Computed values

At the MACE-MPA-0 (machine-learned potential) level, tetragonal Y$_{3}$Au$_{2}$Ga (P4/mmm) (+1.5% uniaxial strain along [100]) shows a strain energy E$_{s}$ of 1.202 meV per atom and a σ$_{uniaxial}$ (tensile > 0) of 1.079 GPa.
According to MACE-MPA-0 (machine-learned potential), orthorhombic Ga$_{5}$AlN$_{6}$ (Cmmm) (-2% biaxial strain in the (001) plane) has a strain energy E$_{s}$ of 7.467 meV per atom and a mean in-plane stress (negative in compression) of -6.616 GPa.
At the r2SCAN level, tetragonal MgCdTe$_{2}$ (P$\bar{4}$m2) (-1.2% biaxial strain in the (001) plane) shows a strain energy E$_{s}$ of 1.328 meV per atom and a mean in-plane stress (negative in compression) of -0.488 GPa.
At the PET-OMat-S (machine-learned potential) level, rhombohedral Al$_{2}$NP (R3m) (-4.5% biaxial strain in the (0001) plane) shows a strain energy E$_{s}$ of 42.10 meV per atom and a mean in-plane stress (negative in compression) of -10.69 GPa.